Simulation summary

Task: estimate the LAK on r²SCAN geometries result for an In atom (bonded to 6 O at 2.12 to 2.48 Å) in In-Ga-Zn oxide (amorphous, 5:1:3 metal atomic ratio) (undefected host, quenched structure no. 2) (remark: such values missed their lab check, which had only other elements; a learned potential made the glass).
Answer: C_Q(¹¹⁵In) -157 MHz

Q: What does LAK on r²SCAN geometries give for an In atom (bonded to 5 O; 3.45 Å from the defect) (the higher in coupling of 2 such) at an O vacancy holding one H (charge -1; as H on metal; the missing O was bonded to 2 In and 1 Ga; nearest metals In at 2.0 Å, In at 2.0 Å, In at 3.4 Å, In at 3.4 Å and In at 3.5 Å) in amorphous In-Ga-O with In:Ga = 3:1 (remark: such values missed their lab check, which had only other elements; a learned potential made the glass; metals trap two of the electrons, and in HSE06 such forms are almost never as stable as charge +1)?
A: The C_Q(¹¹⁵In) is 274 MHz.

Q: What does LAK on r²SCAN geometries give for an In atom (bonded to 5 O; 2.62 Å from the defect) at interstitial H (charge -1; as a hydroxyl; nearest metals In at 2.6 Å, In at 2.7 Å, Ga at 2.8 Å, In at 2.8 Å and In at 3.0 Å) in amorphous In-Ga-O with In:Ga = 1:1 (remark: such values missed their lab check, which had only other elements; a learned potential made the glass; the structure isn't a minimum in HSE06; metals trap two of the electrons, and in HSE06 such forms are almost never as stable as charge +1; includes a lasting rearrangement of the glass; the sign means little, as η is near 1)?
A: The C_Q(¹¹⁵In) is 293 MHz.

Task: estimate the LAK on r²SCAN geometries result for an In atom (neighbours O at 2.05, 2.15, 2.17 and 2.21 Å; H at 1.81 Å; nearest metal Zn at 3.20 Å; 1.81 Å from the defect) at an O vacancy holding one H (charge +1; as H on metal; the missing O was bonded to 2 In and 1 Zn; nearest metals In at 1.9 Å, In at 2.0 Å, In at 3.2 Å, Zn at 3.4 Å and In at 3.4 Å) in amorphous InGaZnO4 with a low mass density of 5.53 g cm⁻³ (remark: such values missed their lab check, which had only other elements; a learned potential made the glass; includes a lasting rearrangement of the glass).
Answer: C_Q(¹¹⁵In) -178 MHz and asymmetry parameter η of the electric field gradient tensor 0.34

Task: estimate the LAK on r²SCAN geometries result for an In atom (neighbours O at 2.11, 2.13, 2.16, 2.19 and 2.21 Å; nearest metal Zn at 3.17 Å; 2.5 Å from the defect) at interstitial H (charge +1; as a hydroxyl; nearest metals Zn at 2.5 Å, In at 2.5 Å, Ga at 2.6 Å, Zn at 2.7 Å and Zn at 3.0 Å) in In-Ga-Zn oxide (amorphous, 5:1:6 metal atomic ratio) (remark: such values missed their lab check, which had only other elements; a learned potential made the glass; includes a lasting rearrangement of the glass).
Answer: C_Q(¹¹⁵In) 280 MHz and asymmetry parameter η of the electric field gradient tensor 0.13

Q: What does HSE06 on r²SCAN geometries give for an In atom (bonded to 5 O; 3.86 Å from the defect) at an O vacancy (charge 0; the missing O was bonded to 1 In and 2 Ga; nearest metals Ga at 1.6 Å, Ga at 1.8 Å, In at 2.2 Å, Ga at 3.2 Å and Ga at 3.5 Å) in amorphous In-Ga-O with In:Ga = 1:2 (remark: such values missed their lab check, which had only other elements; a learned potential made the glass)?
A: The C_Q(¹¹⁵In) is -262 MHz.

Q: What does r²SCAN give for an In atom (bonded to 5 O; 2.86 Å from the defect) at interstitial H (charge +1; as a hydroxyl; nearest metals Zn at 2.3 Å, Zn at 2.3 Å, In at 2.6 Å, In at 2.9 Å and In at 3.0 Å) in In-Ga-Zn oxide (amorphous, 3:1:2 metal atomic ratio) (remark: such values missed their lab check, which had only other elements; a learned potential made the glass)?
A: The C_Q(¹¹⁵In) is -240 MHz and the asymmetry parameter η of the electric field gradient tensor is 0.89.

Task: estimate the HSE06 on r²SCAN geometries result for an In atom (bonded to 6 O; 3.31 Å from the defect) at an O vacancy holding one H (charge -1; as H on metal; the missing O was bonded to 4 In; nearest metals In at 1.7 Å, In at 1.9 Å, In at 2.2 Å, In at 3.1 Å and In at 3.7 Å) in In-Ga-Zn oxide (amorphous, 10:1:1 metal atomic ratio) (remark: such values missed their lab check, which had only other elements; a learned potential made the glass; it may ionize in a larger cell; metals trap two of the electrons, and in HSE06 such forms are almost never as stable as charge +1).
Answer: C_Q(¹¹⁵In) 163 MHz

Q: What does r²SCAN with semicore states give for an In atom (bonded to 6 O at 2.08 to 2.33 Å) in amorphous In-Ga-O with In:Ga = 2:1 (undefected host, quenched structure no. 1) (remark: such values missed their lab check, which had only other elements; a learned potential made the glass)?
A: The C_Q(¹¹⁵In) is 106 MHz.

Q: What does HSE06 on r²SCAN geometries give for an In atom (bonded to 5 O; 3.82 Å from the defect) at an O vacancy holding one H (charge +1; as H on metal; the missing O was bonded to 3 In; nearest metals In at 2.2 Å, In at 2.2 Å, In at 2.3 Å, In at 3.8 Å and In at 3.8 Å) in amorphous In2O3 (a-In2O3) (remark: such values missed their lab check, which had only other elements; a learned potential made the glass; the sign means little, as η is near 1)?
A: The C_Q(¹¹⁵In) is -186 MHz.

Task: estimate the LAK on r²SCAN geometries result for an In atom (bonded to 5 O; to 6 O without the defect; 2.59 Å from the defect) at an O vacancy (charge 0; the missing O was bonded to 4 In; nearest metals In at 1.9 Å, In at 2.0 Å, In at 2.6 Å, In at 2.6 Å and In at 3.6 Å) in In-Ga-Zn oxide (amorphous, 3:1:1 metal atomic ratio) (remark: such values missed their lab check, which had only other elements; a learned potential made the glass).
Answer: C_Q(¹¹⁵In) -227 MHz

Q: What does LAK on r²SCAN geometries give for an In atom (neighbours O at 2.10, 2.15, 2.25, 2.28 and 2.29 Å; H at 2.09 Å; nearest metal Zn at 3.14 Å; 2.09 Å from the defect) at an O vacancy holding two H (charge 0; as two H on metals; the missing O was bonded to 3 In and 1 Ga; nearest metals In at 2.2 Å, In at 2.2 Å, In at 2.2 Å, Ga at 2.3 Å and In at 3.1 Å) in In-Ga-Zn oxide (amorphous, 4:1:1 metal atomic ratio) (remark: such values missed their lab check, which had only other elements; a learned potential made the glass)?
A: The C_Q(¹¹⁵In) is 197 MHz and the asymmetry parameter η of the electric field gradient tensor is 0.62.

Q: What does LAK on r²SCAN geometries give for an In atom (bonded to 6 O at 2.12 to 2.37 Å) in In-Ga-Zn oxide (amorphous, 2:1:2 metal atomic ratio) (undefected host, quenched structure no. 4) (remark: such values missed their lab check, which had only other elements; a learned potential made the glass)?
A: The C_Q(¹¹⁵In) is 249 MHz.

Q: What does HSE06 on r²SCAN geometries give for an In atom (bonded to 5 O; 3.78 Å from the defect) at an O vacancy (charge 0; the missing O was bonded to 2 In and 1 Zn; nearest metals Zn at 1.7 Å, In at 1.9 Å, In at 2.1 Å, In at 3.3 Å and Zn at 3.5 Å) in In-Ga-Zn oxide (amorphous, 2:1:3 metal atomic ratio) (remark: such values missed their lab check, which had only other elements; a learned potential made the glass; it may ionize in a larger cell)?
A: The C_Q(¹¹⁵In) is -173 MHz.

Q: What does HSE06 on r²SCAN geometries give for an In atom (bonded to 5 O; 3.95 Å from the defect) at interstitial H (charge -1; as H on metal; nearest metals In at 1.7 Å, In at 2.4 Å, In at 3.1 Å, Zn at 3.3 Å and Zn at 3.6 Å) in amorphous In-Ga-Zn oxide (In:Ga:Zn = 4:2:3) (remark: such values missed their lab check, which had only other elements; a learned potential made the glass; usually not the lowest form at this charge)?
A: The C_Q(¹¹⁵In) is 189 MHz.

Task: estimate the HSE06 on r²SCAN geometries result for an In atom (bonded to 5 O; 3.93 Å from the defect) at an O vacancy holding one H (charge -1; as H on metal; the missing O was bonded to 1 In and 3 Zn; nearest metals Zn at 1.8 Å, Zn at 2.2 Å, In at 2.3 Å, Zn at 2.5 Å and Zn at 3.1 Å) in amorphous In-Zn-O with In:Zn = 1:5 (remark: such values missed their lab check, which had only other elements; a learned potential made the glass; it may ionize in a larger cell; metals trap two of the electrons, and in HSE06 such forms are almost never as stable as charge +1).
Answer: C_Q(¹¹⁵In) 239 MHz